First-principles data

Ru(EtCp)2 adsorbed on hydroxylated rutile SnO2(110), with 4.7 terminal OH and 4.7 bridging OH per nm², associative (non-dissociative) adsorption at 0.78 nm⁻²; r2SCAN+rVV10 (remark: the gap nearly closes, so it's sensitive to the cell and method); deformation energy of the surface: 0.03 eV; adsorbate deformation energy: 0.07 eV; interaction energy of the deformed adsorbate and surface: -0.93 eV; adsorption energy contribution from nonlocal vdW correlation: -0.64 eV